Calculated properties

TlCuZn6Be6S14 (R3) | an optimally tuned hybrid with spin-orbit coupling | calculated E_gap 2.65 eV
Cu2CdSnTe2Se2 (Fmm2) | HSE06 | calculated E_gap 0.49 eV
CsMgSiTe3 (Pbcn) | HSE06 | calculated E_gap 2.73 eV
CsNbWO5F2 (P1) | r²SCAN+rVV10 | calculated E_gap 3.20 eV
Ba10Ru2O13 (Cmmm) | r2SCAN | calculated E_gap 0.00 eV
Ag5Hg2In5(SO4)12 (P2/m) | HSE06 | calculated E_gap 2.72 eV
Sr3AlO4F (P4/nmm) | HSE06 | calculated E_gap 4.56 eV
Ba31YO31N (C2/m) | PBEsol | calculated E_gap 0.79 eV
Ti4WC4N (P63/mmc) | r2SCAN | calculated E_gap 0.00 eV
YMnTiO4F (Pnma) | HSE06 | calculated E_gap 3.96 eV
CaBiO(CO3)F (C2/m) | HSE06 | calculated E_gap 4.37 eV
V2TeO7 (P212121) | HSE06 | calculated E_gap 3.88 eV